We ran r²SCAN+rVV10 on a freestanding Hf<sub>0.5</sub>Zr<sub>0.5</sub>O<sub>2</sub> membrane with (112) faces and 3 cation layers, derived from the tetragonal P42/nmc polymorph (indexed on a 3.6 × 3.6 × 5.2 Å cell, Hf and Zr in alternate planes, bare, held to its symmetry) (remark: not checked against measurements) and found that its bulk energy of the parent phase with respect to monoclinic P21/c bulk is 94.9 meV per cation. When a cubic ZrO<sub>2</sub> (111) slab model (space group P-43m, 5 cation layers, no substrate) (bare, held to its symmetry) is calculated with r²SCAN on r²SCAN+rVV10 geometries (remark: not checked against measurements), the bulk energy of the parent phase with respect to monoclinic P21/c bulk is 112.2 meV per cation.